Computed values

formula & space group & system & functional & remark & result \\
\hline
Sr2PdO3 & Immm & -1% uniaxial strain along [001] & r2SCAN & - & energy difference ΔE with respect to the unstrained lattice 1.223 meV per atom; uniaxial stress (tension positive) -2.462 GPa \\
rutile VO2 & P42/mnm & - & PBE & - & lowest q = 0 optical phonon frequency ν_opt (minus sign if imaginary) -265.9 cm⁻¹ \\
AlSc2N3 & C2/m & - & PBEsol & doubtful & CBM effective mass 0.30 m_0 \\
RuHfSr2O6 & C2/m & biaxially strained by +3% in the (001) plane & r2SCAN & - & electronic DOS in a window of about ±0.2 eV centered on the Fermi energy 0.187 states/eV per atom; spin polarisation in the vicinity of the Fermi level -100 %; largest local magnetic moment (spin contribution) 1.485 μ_B; energy difference ΔE with respect to the unstrained lattice 16.16 meV per atom; mean in-plane stress σ_∥ (positive = tensile) 7.027 GPa \\
Sn2GeSi & Pmm2 & - & PBE & - & VRH shear modulus G 31.03 GPa; Young's modulus (Voigt–Reuss–Hill average) 76.50 GPa \\
NbBiCa4S8 & C2/m & - & PET-MAD-S 1.6 (machine-learned potential) & - & compression modulus 46 GPa \\
BST 50/50 (BaSrTi2O6) & P4/mmm & biaxially strained by +2.4% in the (100) plane & rigid-ion Morse (force field) & - & mean atomic volume 12.7 Å3/atom \\
TlReS4 & I41/amd & at 3 GPa & revTPSS & - & mean atomic volume 26.7 Å3/atom \\
LiMg2Zn & Fm-3m & - & PBE & - & compression modulus 41 GPa \\
MnCoKAs2 & I-4m2 & - & PBEsol & - & electronic DOS in a window of about ±0.2 eV centered on the Fermi energy 0.383 states/eV per atom; spin polarisation in the vicinity of the Fermi level -29.67 %; largest local magnetic moment (spin contribution) 2.058 μ_B \\
AlGaNSb & Pmm2 & - & PBE & - & mean atomic volume 19.1 Å3/atom \\
K2AgF4 & C2/m & - & optB88-vdW & - & electronic DOS in a window of about ±0.2 eV centered on the Fermi energy 0.583 states/eV per atom \\